Compound	Space group	System	Method	Remark	Result	observed
tetragonal Ti5Zn	No. 123	-	DFT (PBEsol)	-	formation enthalpy -0.1 eV/atom	-
tetragonal Y3PdAg2	No. 123	at a pressure of 1 GPa	DFT (r2SCAN)	without LO-TO splitting	highest optical phonon frequency at Γ 163 cm^-1	-
monoclinic Cu2Al2SO3	No. 8	-	SevenNet-0 (machine-learned potential)	-	lowest q = 0 optical phonon frequency ν_opt (minus sign if imaginary) 84.12 cm^-1	-
tetragonal RuCd2	No. 140	-	hybrid DFT (HSE06)	-	calculated energy band gap 0.0 eV	-
hexagonal RbScO2	No. 194	under uniaxial strain of +2% in the [1-100] direction	DFT (r2SCAN)	-	a 3.294 Å; c lattice constant 12.75 Å; density 4.558 g cm⁻³; average nearest-neighbor distance 2.329 Å; min. O–1NN distance 2.159 Å; longest O bond length in the first coordination shell 2.194 Å	unstrained RbScO2 (β, P63/mmc): a = 3.25, c = 12.79 Å (X-ray diffraction)
monoclinic Pb6S5Se	No. 12	-	DFT (PBEsol)	-	volume 26 Å^3/atom	-
CdMgSSe	P3m1	-	hybrid DFT (HSE06)	-	formation enthalpy -1.1 eV/atom	-
TiCr2	Fd-3m	+0.5% uniaxial strain along [111]	SCAN	-	calculated energy band gap 0.0 eV	-